HSE06 on r2SCAN geometries run on amorphous In-Ga-O with In:Ga = 1:5, Ga atom (bonded to 4 O; 3.59 Å from the defect) (the higher in coupling of 2 such) at an O vacancy holding one H (charge +1; as H on metal; the missing O was bonded to 3 Ga; nearest metals Ga at 1.9 Å, Ga at 2.1 Å, Ga at 2.4 Å, Ga at 3.4 Å and Ga at 3.6 Å) (remark: such values missed their lab check; a learned potential made the glass; includes a lasting rearrangement of the glass) finished: ⁷¹Ga C_Q = 24.6 MHz